Simulation summary

Q: What does MACE-MPA-0 (machine-learned potential) give for cubic Sr2ZrSnO6 in Fm-3m?
A: The volume is 14.3 Å³/atom.

Task: estimate the PET-OMat-S (machine-learned potential) result for the (010) surface of In2GaP3 in Imm2 (12.1 Å film).
Answer: surface energy 0.62 J/m2

Task: estimate the PW91 result for a two-dimensional (2D) nanosheet of ordered GeTe0.25Se0.75.
Answer: ionization energy 4.47 eV

Task: estimate the PW91 result for tetragonal VMnC(100) surface in I-4m2 (3.9 Å thick layer) (remark: doubtful).
Answer: density of states within about 0.2 eV of the Fermi level 1.115 states/eV per atom

Q: What does GGA-PBE give for the point defect Cu(Pt) (site 1 of 2) in tetragonal Pt3Fe in P4/mmm (substituted fraction x = 1/24)?
A: The density of states within about 0.4 eV of the Fermi level is 0.932 states/eV per atom, the net spin moment of the cell is 0.000 μB and the largest spin moment on one atom is 3.337 μB.

Q: What does GGA-PBE give for tetragonal InTe(101) surface in I4/mcm (5.5 Å thick layer)?
A: The surface energy is 0.10 J/m2.

Task: estimate the GGA-PBE result for the point defect Ge(Al) (next to 8 Co) in tetragonal TiCo7Al6 in P4/mmm (8.33% Ge doping).
Answer: density of states within about 0.4 eV of the Fermi level 0.560 states/eV per atom, spin polarisation near the Fermi level 13.16 %, net spin moment of the cell 2.267 μB and largest spin moment on one atom 0.386 μB

Task: estimate the PBE+D4 result for rock-salt BaO(110) surface (9.9 Å thick layer) (remark: doubtful: it includes the strain energy of another functional's geometry).
Answer: surface energy 0.96 J/m2